Task: estimate the r2SCAN+D3 result for Ca3TeBr4 in P-3m1.
Answer: volume 32.3 Å³/atom

Q: What does DFT-HSE06 give for TlHgBr$_{3}$ in P4/mmm?
A: The calculated band gap is 2.04 eV.

Q: What does DFT-r2SCAN give for VSi$_{2}$ in I4/mmm?
A: The highest vibration at Γ, without the longitudinal shift is 410 cm⁻¹, the lowest optical vibration is 305 cm⁻¹ and the root-mean-square frequency of the vibrations is 281 cm⁻¹.

Task: estimate the r2SCAN+rVV10 result for CaGa4O7 in C2/c.
Answer: density 4.45 g/cm³, energy above competing phases 27 meV/atom and cohesive energy 5.20 eV/atom